At the RPBE level, Te grain-boundary diffusion in fcc Rh along the Σ5 (310)[001] symmetric tilt boundary (remark: the same calculation in r2SCAN missed its lab check) shows an E$_{m}$ of the substitutional Te–Rh vacancy pair along [001] of 1.24 eV, an E$_{m}$ of the substitutional Te–Rh vacancy pair along [1-30] of 1.36 eV and a Te interstitial(cy) migration barrier along [1-30] of 0.67 eV.